Simulation summary

When cubic Fe3Cu [Fm-3m, No. 225] is calculated with PBEsol, the intrinsic (phonon-limited) resistivity along the easy transport direction at 300 K is 9.47 μΩ cm, the average current spin polarisation with electron–phonon scattering alone is 79 %, the magnitude of the mean phonon-limited current spin polarization is 79 % and the maximum spin polarization of the phonon-limited current over all directions is 79 %.
We ran PBEsol on cubic Fe5Co3 [Im-3m, No. 229] and found that its intrinsic (phonon-limited) resistivity along the easy transport direction at 300 K is 2.77 μΩ cm, its average current spin polarisation with electron–phonon scattering alone is 89 %, its magnitude of the mean phonon-limited current spin polarization is 89 % and its maximum spin polarization of the phonon-limited current over all directions is 89 %.
When hexagonal Ti4GeB4N [P63/mmc, No. 194] is calculated with PBEsol, the intrinsic (phonon-limited) resistivity along the easy transport direction at 300 K is 32.28 μΩ cm, the resistivity anisotropy ρ_max/ρ_min is 1.17, the phonon-limited electrical resistivity at 77 K from the Ziman formula is 2.12 μΩ cm, the phonon-limited temperature coefficient of resistivity α (300 K) is 0.475 % per K, the Drude scattering time τ at 300 K is 12.5 fs and the Drude plasma frequency ω_p from PBEsol is 3.31 eV.
When hexagonal YMnCo4 [P63mc, No. 186] is calculated with PBEsol, the intrinsic (phonon-limited) resistivity along the easy transport direction at 300 K is 55.13 μΩ cm, the average current spin polarisation with electron–phonon scattering alone is 59 %, the magnitude of the mean phonon-limited current spin polarization is 59 % and the maximum spin polarization of the phonon-limited current over all directions is 64 %.
We ran r²SCAN on orthorhombic TiVB2 [Amm2, No. 38] and found that its intrinsic (phonon-limited) resistivity along the easy transport direction at 300 K is 8.08 μΩ cm, its resistivity anisotropy ρ_max/ρ_min is 2.72, its phonon-limited resistivity at 77 K from the Ziman formula (r2SCAN) is 0.51 μΩ cm, its r2SCAN relative temperature coefficient of the electron-phonon resistivity, d(ln ρ)/dT, at 300 K is 0.498 % per K, its r2SCAN Drude scattering time τ at 300 K is 17.3 fs and its Drude plasma frequency calculated with r2SCAN is 4.52 eV.
We ran PBEsol on orthorhombic CoNi [Pmma, No. 51] and found that its intrinsic (phonon-limited) resistivity along the easy transport direction at 300 K is 2.05 μΩ cm, its average current spin polarisation with electron–phonon scattering alone is 88 %, its magnitude of the mean phonon-limited current spin polarization is 88 % and its maximum spin polarization of the phonon-limited current over all directions is 90 %.
We ran r²SCAN on tetragonal Sc3CoGa2Al9 [P4/mmm, No. 123] (spin-orbit: if heavy) and found that its intrinsic (phonon-limited) resistivity along the easy transport direction at 300 K is 10.74 μΩ cm, its resistivity anisotropy ρ_max/ρ_min is 4.10, its r2SCAN Ziman electron-phonon resistivity at 77 K, SOC-corrected where applicable is 1.35 μΩ cm, its d ln ρ_e-ph/dT at T = 300 K (r2SCAN, SOC-corrected where applicable) is 0.399 % per K, its r2SCAN Drude scattering time τ of electrons at 300 K, including any SOC correction is 19.1 fs and its ħω_p (r2SCAN, incl. any SOC correction) is 4.22 eV.
We ran PBEsol on tetragonal MgMnPd [P4/nmm, No. 129] and found that its intrinsic (phonon-limited) resistivity along the easy transport direction at 300 K is 10.23 μΩ cm, its magnitude of the mean phonon-limited current spin polarization is 0.00 % and its maximum spin polarization of the phonon-limited current over all directions is 0.00 %.
When Hf8Tl3PbC4 [Pmm2] is calculated with r²SCAN, the intrinsic (phonon-limited) resistivity along the easy transport direction at 300 K is 10.40 μΩ cm, the resistivity anisotropy ρ_max/ρ_min is 4.50, the phonon-limited resistivity at 77 K from the Ziman formula (r2SCAN) is 2.49 μΩ cm, the r2SCAN relative temperature coefficient of the electron-phonon resistivity, d(ln ρ)/dT, at 300 K is 0.383 % per K, the r2SCAN Drude scattering time τ at 300 K is 25.1 fs and the Drude plasma frequency calculated with r2SCAN is 3.59 eV.
We ran r²SCAN on C49 TiSi2 [Cmcm] (spin-orbit: if heavy) and found that its intrinsic (phonon-limited) resistivity along the easy transport direction at 300 K is 13.06 μΩ cm, its resistivity anisotropy ρ_max/ρ_min is 2.85, its r2SCAN Ziman electron-phonon resistivity at 77 K, SOC-corrected where applicable is 1.02 μΩ cm, its d ln ρ_e-ph/dT at T = 300 K (r2SCAN, SOC-corrected where applicable) is 0.438 % per K, its r2SCAN Drude scattering time τ of electrons at 300 K, including any SOC correction is 26.1 fs and its ħω_p (r2SCAN, incl. any SOC correction) is 3.32 eV.
When LiZn3 [R32] is calculated with PBEsol, the intrinsic (phonon-limited) resistivity along the easy transport direction at 300 K is 8.85 μΩ cm, the resistivity anisotropy ρ_max/ρ_min is 1.26, the phonon-limited electrical resistivity at 77 K from the Ziman formula is 1.92 μΩ cm, the phonon-limited temperature coefficient of resistivity α (300 K) is 0.357 % per K, the Drude scattering time τ at 300 K is 10.3 fs and the Drude plasma frequency ω_p from PBEsol is 6.80 eV.
When cubic NaCaNi2H6 [Fm-3m, No. 225] is calculated with PBEsol, the intrinsic (phonon-limited) resistivity along the easy transport direction at 300 K is 2.05 μΩ cm, the resistivity anisotropy ρ_max/ρ_min is 1.00, the phonon-limited electrical resistivity at 77 K from the Ziman formula is 0.10 μΩ cm, the phonon-limited temperature coefficient of resistivity α (300 K) is 0.842 % per K, the Drude scattering time τ at 300 K is 82.4 fs and the Drude plasma frequency ω_p from PBEsol is 5.39 eV.
We ran PBEsol on trigonal Zr2NbBeB5 [P3m1, No. 156] and found that its intrinsic (phonon-limited) resistivity along the easy transport direction at 300 K is 7.56 μΩ cm, its resistivity anisotropy ρ_max/ρ_min is 1.48, its phonon-limited electrical resistivity at 77 K from the Ziman formula is 0.42 μΩ cm, its phonon-limited temperature coefficient of resistivity α (300 K) is 0.515 % per K, its Drude scattering time τ at 300 K is 52.1 fs and its Drude plasma frequency ω_p from PBEsol is 3.33 eV.
We ran PBEsol on orthorhombic NaPt3O6 [Cmmm, No. 65] and found that its intrinsic (phonon-limited) resistivity along the easy transport direction at 300 K is 8.84 μΩ cm, its resistivity anisotropy ρ_max/ρ_min is 61.23, its phonon-limited electrical resistivity at 77 K from the Ziman formula is 1.13 μΩ cm, its phonon-limited temperature coefficient of resistivity α (300 K) is 0.476 % per K, its Drude scattering time τ at 300 K is 46.5 fs and its Drude plasma frequency ω_p from PBEsol is 2.53 eV.
When orthorhombic RhSn3 [Cmce, No. 64] is calculated with r²SCAN, the intrinsic (phonon-limited) resistivity along the easy transport direction at 300 K is 22.42 μΩ cm, the resistivity anisotropy ρ_max/ρ_min is 3.50, the phonon-limited resistivity at 77 K from the Ziman formula (r2SCAN) is 6.02 μΩ cm, the r2SCAN relative temperature coefficient of the electron-phonon resistivity, d(ln ρ)/dT, at 300 K is 0.346 % per K, the r2SCAN Drude scattering time τ at 300 K is 11.2 fs and the Drude plasma frequency calculated with r2SCAN is 3.82 eV.
When tetragonal Mg2AgIn [P4/mmm, No. 123] (spin-orbit: if heavy) is calculated with r²SCAN, the intrinsic (phonon-limited) resistivity along the easy transport direction at 300 K is 7.87 μΩ cm, the resistivity anisotropy ρ_max/ρ_min is 1.19, the r2SCAN Ziman electron-phonon resistivity at 77 K, SOC-corrected where applicable is 1.78 μΩ cm, the d ln ρ_e-ph/dT at T = 300 K (r2SCAN, SOC-corrected where applicable) is 0.345 % per K, the r2SCAN Drude scattering time τ of electrons at 300 K, including any SOC correction is 9.2 fs and the ħω_p (r2SCAN, incl. any SOC correction) is 8.01 eV.